Computed values

OH/NH-covered β-Si3N4(0001), with 6.0 OH nm⁻² and 6.0 NH nm⁻², (1,3-cyclohexadiene)(p-cymene)ruthenium adsorbed, cell footprint 1.50 nm² by transition-state theory on r2SCAN+rVV10 (remark: not checked against measurements; the slab has a lower form) => Ea(molecular desorption, 250 °C) in the Arrhenius rate law 0.75 eV, log10 A (s⁻¹), molecular desorption, 250 °C 18.6, log10 of the molecular desorption rate constant in s⁻¹ at 150 °C 9.6, log10 of the molecular desorption rate constant in s⁻¹ at 250 °C 11.3, log10 of the molecular desorption rate constant in s⁻¹ at 350 °C 12.5
chlorinated monoclinic HfO2(-111) surface with 2.3 terminal and 6.9 bridging Cl atoms per nm², HfCl4 adsorbed, cell footprint 1.31 nm² by transition-state theory on r2SCAN+rVV10 (remark: not checked against measurements; includes the strain of a crowded layer) => Ea(molecular desorption, 250 °C) in the Arrhenius rate law 0.43 eV, log10 A (s⁻¹), molecular desorption, 250 °C 16.3, log10 of the molecular desorption rate constant in s⁻¹ at 150 °C 11.1, log10 of the molecular desorption rate constant in s⁻¹ at 250 °C 12.1, log10 of the molecular desorption rate constant in s⁻¹ at 350 °C 12.8
amorphous Al2O3 with 7.2 OH per nm², MoCl5 adsorbed on a full inhibitor layer of iodoethane (bound by EtI + H* → C2H5* + HI; 4.5 per nm²), less one molecule per cell,, 1.11 nm² cell by transition-state theory on optB88-vdW//r2SCAN+rVV10 (remark: not checked against measurements; a better pose may have been missed; one patch of a glass that a learned potential made; the slab has a lower form; with estimated vibrations) => Ea(molecular desorption, 400 °C) in the Arrhenius rate law 0.73 eV, log10 of the molecular desorption rate constant in s⁻¹ at 250 °C 9.5, log10 of the molecular desorption rate constant in s⁻¹ at 400 °C 11.1, log10 of the molecular desorption rate constant in s⁻¹ at 550 °C 12.1
clean (111) facet of Cu, octylphosphonic acid adsorbed, cell footprint 1.48 nm² by transition-state theory on rev-vdW-DF2//r2SCAN+rVV10 (remark: this method missed its lab check on desorption; crowded by its periodic images) => Ea(molecular desorption, 250 °C) in the Arrhenius rate law 1.41 eV, log10 of the molecular desorption rate constant in s⁻¹ at 150 °C 3.3, log10 of the molecular desorption rate constant in s⁻¹ at 250 °C 6.6, log10 of the molecular desorption rate constant in s⁻¹ at 350 °C 8.7, log10 of the molecular desorption rate constant in s⁻¹ at 450 °C 10.3
a-SiO2 with an OH site density of 4.1 sites/nm², (benzene)(1,3-cyclohexadiene)ruthenium adsorbed on a full inhibitor layer of bis(dimethylamino)dimethylsilane (bound by SiMe2(NMe2)2 + H* → SiC4H12N* + C2H7N; 2.1 per nm²), less one molecule per cell,, cell footprint 1.45 nm² by transition-state theory on r2SCAN+rVV10 (remark: not checked against measurements; one patch of a glass that a learned potential made; the reference layer relaxed to a lower form; the slab has a lower form; with estimated vibrations) => Ea(molecular desorption, 250 °C) in the Arrhenius rate law 0.68 eV, log10 A (s⁻¹), molecular desorption, 250 °C 17.9, log10 of the molecular desorption rate constant in s⁻¹ at 150 °C 9.8, log10 of the molecular desorption rate constant in s⁻¹ at 250 °C 11.4, log10 of the molecular desorption rate constant in s⁻¹ at 350 °C 12.4
bare W(110), MoCl5 adsorbed on a full inhibitor layer of hexafluoroacetylacetone (enol) (bound by Hhfac → C5HO2F6* + ½ H2; 2.0 per nm²), less one molecule per cell,, 1.48 nm² cell by transition-state theory on r2SCAN+rVV10 (remark: not checked against measurements; with estimated vibrations) => Ea(molecular desorption, 400 °C) in the Arrhenius rate law 5.67 eV, log10 A (s⁻¹), molecular desorption, 400 °C 18.7, log10 of the molecular desorption rate constant in s⁻¹ at 250 °C -35.9, log10 of the molecular desorption rate constant in s⁻¹ at 400 °C -23.8, log10 of the molecular desorption rate constant in s⁻¹ at 550 °C -16.0
clean (0001) facet of Ru, (2,4-dimethylpentadienyl)(ethylcyclopentadienyl)ruthenium adsorbed on a full inhibitor layer of acetylacetone (enol) (bound by Hacac → C5H7O2* + ½ H2; 2.5 per nm²), cell footprint 1.57 nm² by transition-state theory on rev-vdW-DF2//r2SCAN+rVV10 (remark: not checked against measurements; with estimated vibrations) => Ea(molecular desorption, 250 °C) in the Arrhenius rate law 0.74 eV, log10 of the molecular desorption rate constant in s⁻¹ at 150 °C 10.0, log10 of the molecular desorption rate constant in s⁻¹ at 250 °C 11.7, log10 of the molecular desorption rate constant in s⁻¹ at 350 °C 12.9
a-InGaZnO4 with an OH site density of 6.9 sites/nm², bis(ethylcyclopentadienyl)ruthenium adsorbed, cell footprint 1.16 nm² by transition-state theory on rev-vdW-DF2//r2SCAN+rVV10 (remark: not checked against measurements; crowded by its periodic images; one patch of a glass that a learned potential made; the slab has a lower form) => Ea(molecular desorption, 250 °C) in the Arrhenius rate law 0.96 eV, log10 of the molecular desorption rate constant in s⁻¹ at 150 °C 6.4, log10 of the molecular desorption rate constant in s⁻¹ at 250 °C 8.6, log10 of the molecular desorption rate constant in s⁻¹ at 350 °C 10.1, log10 of the molecular desorption rate constant in s⁻¹ at 450 °C 11.2
a-TiO2 with an OH site density of 4.1 sites/nm², bis(ethylcyclopentadienyl)ruthenium adsorbed on a full inhibitor layer of ethanol (bound by EtOH + OH* → C2H5O* + H2O; 4.1 per nm²), cell footprint 1.46 nm² by transition-state theory on optB88-vdW//r2SCAN+rVV10 (remark: not checked against measurements; one patch of a glass that a learned potential made; with estimated vibrations) => Ea(molecular desorption, 250 °C) in the Arrhenius rate law 0.88 eV, log10 of the molecular desorption rate constant in s⁻¹ at 150 °C 7.7, log10 of the molecular desorption rate constant in s⁻¹ at 250 °C 9.7, log10 of the molecular desorption rate constant in s⁻¹ at 350 °C 11.1
clean (100)-oriented TiN surface, tetrakis(ethylmethylamido)hafnium adsorbed, cell footprint 1.16 nm² by transition-state theory on optB88-vdW//r2SCAN+rVV10 (remark: not checked against measurements; crowded by its periodic images) => Ea(molecular desorption, 250 °C) in the Arrhenius rate law 2.58 eV, log10 of the molecular desorption rate constant in s⁻¹ at 150 °C -6.0, log10 of the molecular desorption rate constant in s⁻¹ at 250 °C -0.1, log10 of the molecular desorption rate constant in s⁻¹ at 350 °C 3.9, log10 of the molecular desorption rate constant in s⁻¹ at 450 °C 6.7
a-MoO3 surface (4.1 OH nm⁻²) representing the native oxide of molybdenum, tetrakis(dimethylamido)hafnium adsorbed on a full inhibitor layer of acetic acid (bound by AcOH + OH* → C2H3O2* + H2O; 4.1 per nm²), less one molecule per cell,, cell footprint 1.46 nm² by transition-state theory on r2SCAN+rVV10 (remark: not checked against measurements; a structure isn't fully relaxed; its electronic state is in doubt; one patch of a glass that a learned potential made; the reference layer relaxed to a lower form; with estimated vibrations) => Ea(molecular desorption, 250 °C) in the Arrhenius rate law 1.72 eV, log10 A (s⁻¹), molecular desorption, 250 °C 20.4, log10 of the molecular desorption rate constant in s⁻¹ at 150 °C -0.1, log10 of the molecular desorption rate constant in s⁻¹ at 250 °C 3.9, log10 of the molecular desorption rate constant in s⁻¹ at 350 °C 6.5
clean (110) facet of Mo, N,N-dimethylaniline adsorbed, cell footprint 1.12 nm² by transition-state theory on r2SCAN+rVV10 => Ea(molecular desorption, 250 °C) in the Arrhenius rate law 3.60 eV, log10 A (s⁻¹), molecular desorption, 250 °C 20.2, log10 of the molecular desorption rate constant in s⁻¹ at 150 °C -22.7, log10 of the molecular desorption rate constant in s⁻¹ at 250 °C -14.5, log10 of the molecular desorption rate constant in s⁻¹ at 350 °C -9.0, log10 of the molecular desorption rate constant in s⁻¹ at 450 °C -5.0
amorphous WO3 with 4.1 OH per nm² (a model of tungsten's native oxide), trichloro(cyclopentadienyl)hafnium adsorbed, 1.46 nm² cell by transition-state theory on ωB97M-V//r2SCAN+rVV10 (remark: not checked against measurements; one patch of a glass that a learned potential made) => Ea(molecular desorption, 250 °C) in the Arrhenius rate law 1.20 eV, log10 of the molecular desorption rate constant in s⁻¹ at 150 °C 3.9, log10 of the molecular desorption rate constant in s⁻¹ at 250 °C 6.6, log10 of the molecular desorption rate constant in s⁻¹ at 350 °C 8.5, log10 of the molecular desorption rate constant in s⁻¹ at 450 °C 9.8
Cu2O(100) surface bearing 5.6 bridging OH groups per nm², representing the native oxide of copper, bis(ethylcyclopentadienyl)ruthenium adsorbed on a full inhibitor layer of ethanol (bound by EtOH + OH* → C2H5O* + H2O; 5.6 per nm²), less one molecule per cell,, cell footprint 1.43 nm² by transition-state theory on optB88-vdW//r2SCAN+rVV10 (remark: not checked against measurements; with estimated vibrations) => Ea(molecular desorption, 250 °C) in the Arrhenius rate law 0.78 eV, log10 of the molecular desorption rate constant in s⁻¹ at 150 °C 8.9, log10 of the molecular desorption rate constant in s⁻¹ at 250 °C 10.7, log10 of the molecular desorption rate constant in s⁻¹ at 350 °C 11.9
bare TiC(100), (dimethylamino)trimethylsilane adsorbed, 1.21 nm² cell by transition-state theory on rev-vdW-DF2//r2SCAN+rVV10 (remark: not checked against measurements) => Ea(molecular desorption, 250 °C) in the Arrhenius rate law 0.85 eV, log10 of the molecular desorption rate constant in s⁻¹ at 150 °C 9.0, log10 of the molecular desorption rate constant in s⁻¹ at 250 °C 11.0, log10 of the molecular desorption rate constant in s⁻¹ at 350 °C 12.2, log10 of the molecular desorption rate constant in s⁻¹ at 450 °C 13.2